Computed values

adsorbate-free Cu (111) facet, Si atom (bonded to 2 H and 2 C, and to 2 Cu of the surface) of intact adsorbed SiH2Me2, θ = 1.14 nm⁻²; r2SCAN+rVV10; silicon–hydrogen bond length: 1.69 Å; silicon–carbon bond length: 1.87 Å; Si(adsorbate)-Cu(surface) bond distance: 2.39 Å; perpendicular height above the outermost heavy atom of the adsorbate-free substrate: 2.1 Å
bare Si(100), with buckled dimers (p(2×2)), surface Si atom (bonded to H and 3 Si; 0.2 Å below the adsorbate-free surface's top heavy atom) beside reacted SiH2(NHtBu)2 (split into C8H21N2Si (on Si) and H (on Si)), coverage 0.42 per nm²; r2SCAN+rVV10 (remark: other products may be lower); silicon–hydrogen bond length: 1.50 Å; smallest bonded Si–Si distance: 2.36 Å; longest Si-Si bond distance: 2.44 Å
bare, unpassivated (001) surface of the monoclinic polymorph of HfO2, Si atom (bonded to 3 H and N; one of 2 alike) of intact adsorbed trisilylamine, θ = 0.95 nm⁻²; r2SCAN+rVV10 (remark: the surface is metastable, as it has a lower form; at best metastable, as a reacted form is lower; a bond of the surface opens); silicon–hydrogen bond length: 1.48 Å; silicon–nitrogen bond length: 1.75 Å; perpendicular height above the outermost heavy atom of the adsorbate-free substrate: 3.5 Å